Simulation summary

r²SCAN run on molybdenum vanadium carbide (MoV2C) (space group #63) finished: reflectance at 589 nm = 57.27 %, refractive index at 589 nm = 3.872, extinction coefficient at 589 nm = 3.536, refractive index at 193 nm = 1.683, extinction coefficient at 193 nm = 2.627
LDA run on cubic antiperovskite Ca3GeO (space group Pm-3m), +3% biaxial strain in the (001) plane, other dimensions held finished: reflectance at 589 nm = 39.39 %, refractive index at 589 nm = 3.335, extinction coefficient at 589 nm = 1.794, refractive index at 193 nm = 0.812, extinction coefficient at 193 nm = 1.396